Compound; Space group; Case; Functional; Result
Fe6BP(10-1) surface; C2, #5; -; RPBE; adsorption energy of intact N2 (RPBE) -0.36 eV
BiInO4(110) surface; P2/c, #13; -; r2SCAN meta-GGA; surface energy 0.97 J m⁻²
Hf3TaC4; R-3m; -; r2SCAN meta-GGA; "elongation of the Wulff shape 1; flatness of the equilibrium crystal habit 1; percentage of total facet area from the dominant form in the equilibrium morphology 100 %; mean surface energy of the equilibrium morphology 1.761 J m⁻²; energy of formation of a 5 nm nanocrystal -0.813 eV atom⁻¹; Wadell sphericity of the Wulff polyhedron 0.81"
Tb2NiAl4Si2; I4/mmm, #139; -; r2SCAN meta-GGA; "volumetric mass density 5.56 g/cm3; total DOS at the Fermi energy 0.307 per eV per atom"
cubic trimagnesium diphosphide; -; germanium substituting for phosphorus (GeP); the study of a defect in HSE06 (with r2SCAN+rVV10's lattice and size correction); "donor level below the CBM (HSE06) 1.72 eV; HSE06 acceptor ionisation energy of the defect, measured from the top of the valence band 1.07 eV; HSE06 depth of the defect's deepest level from the nearer band edge 1.07 eV"
CuAl; Pm-3m; (221) surface; r2SCAN meta-GGA; work function Φ 4.46 eV
GdHg2; P6/mmm; -; r2SCAN meta-GGA; total magnetic moment per atom 2.53 Bohr magnetons per atom
LiMgF3; R3c, #161; -; HSE06 hybrid DFT; calculated smallest direct gap 10.13 eV
Ca2Al2Te2S3; P-3m1; -; r2SCAN meta-GGA; total magnetic moment per atom 0.00 Bohr magnetons per atom
Sr8Al7; P213, #198; carbon interstitial (C_i); r2SCAN meta-GGA; "C binding energy (one added atom) -0.24 eV; relaxation volume of one C interstitial -1.0 Å3; change in total cell magnetisation on addition of one carbon atom -1.85 μB"
Y10Sn3Sb3; P-62m, #189; -; r2SCAN+rVV10; heat of formation -1.01 eV atom⁻¹
ScWN2; P-1, #2; -; r2SCAN+rVV10; volume per atom 10.4 Å3/atom